[r²SCAN] HfTa3C4 (space group Pm-3m): mass density = 14.02 g/cm^3, decomposition energy (negative if stable) = 10 meV per atom, cohesive energy (E_coh) = 8.39 eV per atom, total density of states (TDOS) at EF = 0.27 per eV per atom
[r²SCAN] rhombohedral Mg1 N2 Ti1 (space group R-3m, No. 166): cell volume per atom = 9.8 Å3/atom
[r²SCAN] frohbergite (FeTe2), no spin: computed band gap Eg = 0.43 eV [experimental value: FeTe2 (Pnnm): band gap 0.92 eV (thermal gap)]
[r2SCAN+rVV10] triclinic O23 Se11 Sr1 (space group P1, No. 1): formation energy per atom = -0.92 eV per atom
[r²SCAN] monoclinic S2 Tb1 (space group P2_1/c, No. 14): cell volume per atom = 20.3 Å3/atom
[r²SCAN] tetragonal Dy2 Sb4 Zn1 (space group P-4m2, No. 115): formation energy per atom = -0.78 eV per atom
[r2SCAN+U+rVV10] monoclinic FeBr2·2H2O (space group C2/m, No. 12): computed band gap Eg = 3.41 eV
[r2SCAN+rVV10] rhombohedral Pb2 Te4 Tl1 (space group R-3m, No. 166), no spin: mass density = 7.77 g/cm^3, cohesive energy (E_coh) = 2.97 eV per atom, total density of states (TDOS) at EF = 0.05 per eV per atom
[r2SCAN+U] tetragonal Fe8 Mg1 Mn3 O16 (space group P-4m2, No. 115): site magnetic moment (max.) = 4.00 Bohr magnetons, saturation magnetization = 0.94 T, energy advantage of parallel spin alignment over the best alternative arrangement = -142 meV per magnetic atom
[r²SCAN] cubic Ru7 Sn4 Ti4 (space group P-43m, No. 215): bulk modulus B = 204 GPa
[r²SCAN] orthorhombic La1 Mn1 Si2 (space group Cmcm, No. 63): formation energy per atom = -0.66 eV per atom
[r²SCAN] orthorhombic La1 Ni4 Si4 (space group Cmcm, No. 63): mass density = 6.30 g/cm^3, decomposition energy (negative if stable) = 32 meV per atom, cohesive energy (E_coh) = 5.20 eV per atom, total density of states (TDOS) at EF = 0.37 per eV per atom